Simulation summary

We ran PET-OMat-S+D3(BJ) (machine-learned potential) on Cd3ZnSSe3 in Amm2 and found that its volume is 26 Å3/atom. We ran MACE-MPA-0 (machine-learned potential) on Ba2AlSiP in #11 and found that its volume is 33 Å3/atom. When Rh3Cu in #187 is calculated with PBEsol, the volume is 13 Å3/atom. We ran r2SCAN+D3(BJ)-ATM on Ti2Ta4Nb in P-1 and found that its volume is 18 Å3/atom. When CoAl6Ge2 in P-62m is calculated with PBEsol, the volume is 16 Å3/atom. When Nb3FeCu in #69 is calculated with PBEsol, the volume is 15 Å3/atom. We ran MACE-MPA-0 (machine-learned potential) on Ni3Cu2Ga in #65 and found that its volume is 12 Å3/atom. When PtTa2S6 in #12 is calculated with rVV10, the volume is 20 Å3/atom. We ran PBEsol on Sr3Au4Al2 in #12 and found that its volume is 24 Å3/atom. When Ta2IrRu5Si4 in #139 is calculated with HISS, the volume is 13 Å3/atom. We ran r²SCAN on PdNi3In6 in #156 and found that its volume is 18 Å3/atom. When YH2Cl in #191 is calculated with r²SCAN, the volume is 17 Å3/atom. When Zr4NbGa3 in #140 is calculated with r²SCAN, the volume is 19 Å3/atom. We ran revTPSS on Cs2LiSb in #63 and found that its volume is 44 Å3/atom. When La3Rh2In3 in #189 is calculated with PBEsol, the volume is 25 Å3/atom. We ran PET-OMAD-S (machine-learned potential) on Si2GeSn in #42 and found that its volume is 25 Å3/atom.